Calculated properties

ordered AlSeBr$_{0.5}$Cl$_{0.5}$ in Cm
functional: r2SCAN+rVV10 shifted to the HSE06 gap
refractive index n (λ → ∞): 2.02
electronic contribution to the dielectric constant: 4.08
refractive index n (λ = 589 nm): 2.08
Δn (long-wavelength limit): 0.070
optical birefringence at 589 nm: 0.083
Abbe number V$_{d}$: 25

Sr3Ni2O5 in Immm
functional: r2SCAN+U shifted to the HSE06 gap
refractive index n (λ → ∞): 2.10
electronic contribution to the dielectric constant: 4.40
refractive index n (λ = 589 nm): 2.20
Δn (long-wavelength limit): 0.190
optical birefringence at 589 nm: 0.260
optical absorption edge at 1 μm⁻¹ (direct transitions only): 2.72 eV

CuGeF6 in P21/c
functional: r2SCAN shifted to the HSE06 gap
refractive index n (λ → ∞): 1.47
electronic contribution to the dielectric constant: 2.17
refractive index n (λ = 589 nm): 1.48
Δn (long-wavelength limit): 0.035
optical birefringence at 589 nm: 0.038
Abbe number V$_{d}$: 75

CePtBr6 in C2/m
functional: r2SCAN+rVV10 shifted to the HSE06 gap
refractive index n (λ → ∞): 2.22
electronic contribution to the dielectric constant: 4.91
refractive index n (λ = 589 nm): 2.68
Δn (long-wavelength limit): 0.287
optical birefringence at 589 nm: 0.934
optical absorption edge at 1 μm⁻¹ (direct transitions only): 1.62 eV